Computed values

* C12H12S4 (space group P21/c), at 2 GPa: SCAN (remark: doubtful) electron effective mass 8.83 m_e
* CdRb2GeO4 (space group I-4, no. 82): rMGGAC electron effective mass 0.41 m_e
* ordered YTe0.5S0.5 (space group R-3m, no. 166): r²SCAN density 5.590 g/cm³, mean distance to the nearest neighbour 2.842 Å, lattice constant a 4.091 Å, lattice constant c 20.75 Å, shortest distance from Y to another atom 2.745 Å
* AlAuO2 (space group Pna21, no. 33): MACE-MPA-0 (machine-learned potential) lowest optical phonon at the zone centre (negative if imaginary) 54.54 cm⁻¹
* WAlInO6 (space group P-31c, no. 163), under biaxial strain of +1.2% in the (11-20) plane: MACE-MPA-0+D3(BJ) (machine-learned potential) volume 11.4 Å³/atom
* AlFe4U (space group F-43m, no. 216): rMS-RPBEl (remark: doubtful) formation energy 0.01 eV/atom
* C16H22Br6F2P2Sn (space group P-1): SevenNet-l3i5+D3(BJ) (machine-learned potential) bulk modulus 11 GPa
* Cd4MgSe2Te3 (space group R3m, no. 160): MACE-MPA-0 (machine-learned potential) lowest optical phonon at the zone centre (negative if imaginary) 20.77 cm⁻¹
* Li2NaKRb4Te4 (space group I-42m, no. 121): PET-OMat-S (machine-learned potential) formation energy -0.99 eV/atom
* AuAgCs2S2 (space group Ama2, no. 40): HSE06 computed band gap 0.88 eV
* Pt2Sn5 (space group R-3m): LDA formation energy -0.39 eV/atom
* Mo2TiSe6 (space group C2/m): LDA density of states within about 0.2 eV of the Fermi level 0.294 states/eV per atom
* SnHg4S2Te3 (space group I4mm): GGA-PBEsol formation energy -0.09 eV/atom
* Sr4N2HCl (space group R-3m, no. 166): HSE06 computed smallest direct gap 2.893 eV
* tetragonal dimolybdenum boride: SG4 formation energy -0.38 eV/atom [experiment: formation enthalpy -106.8 kJ/mol (tetragonal)]
* Pb2Sr3Ba3SbGe3 (space group C2, no. 5), under biaxial strain of +1% in the (010) plane: HSE12s density of states within about 0.4 eV of the Fermi level 0.458 states/eV per atom